DFT results

At the r²SCAN level, an O atom (bonded to 1 In, 2 Ga and 1 Zn; 2.62 Å from the defect) at an O vacancy holding one H (charge -1; as H on metal; the missing O was bonded to 1 In, 1 Ga and 2 Zn; nearest metals Ga at 1.7 Å, Zn at 1.9 Å, In at 2.1 Å, Zn at 2.2 Å and Zn at 3.4 Å) in amorphous phase of InGaZnO4 (270 K/ps quench) (remark: not checked against measurements; a learned potential made the glass; metals trap two of the electrons, and in HSE06 such forms are almost never as stable as charge +1; without the cell's charged background, about 0.2 eV higher per unit of positive charge; with the core hole its sign may differ) shows an O 1s binding energy shift in the initial-state approximation, relative to the O mean in the pristine film of 0.12 eV and an initial-state O 1s core-level binding energy shift relative to the same atom in the defect-free structure of -0.21 eV. According to r²SCAN, an O atom (bonded to 3 In and 1 Ga; 2.51 Å from the defect) at an O vacancy (charge +2; the missing O was bonded to 1 In, 2 Ga and 1 Zn; nearest metals In at 1.9 Å, Ga at 2.2 Å, Zn at 2.2 Å, Ga at 2.3 Å and Zn at 2.9 Å) in amorphous mixed oxide of indium, gallium and zinc in the atomic proportions 2:1:1 (remark: not checked against measurements; a learned potential made the glass; without the cell's charged background, about 0.2 eV higher per unit of positive charge; with the core hole its sign may differ) has an O 1s binding energy shift in the initial-state approximation, relative to the O mean in the pristine film of 0.69 eV and an initial-state O 1s core-level binding energy shift relative to the same atom in the defect-free structure of 0.42 eV.